CH3O adsorbed on Mo(110) precovered with 1.7 PhEt per nm² (1.75 nm² cell, PhEt: ethylbenzene) was studied in rev-vdW-DF2 (remark: the search may have missed a lower arrangement of the layer), where its shortest bond from adsorbate O to surface Mo equals 2.13 Å, its C-H bond length within the adsorbate equals 1.10 Å and its C-O bond length within the adsorbate equals 1.43 Å.